First-principles data

When LuCmO₃ (R3c) is calculated with r2SCAN meta-GGA, the atomic volume is 14.6 A^3/atom.
When Na₂RuNbO₆ (C2/m) is calculated with r2SCAN meta-GGA, the net spin moment is 0.00 Bohr magnetons per atom.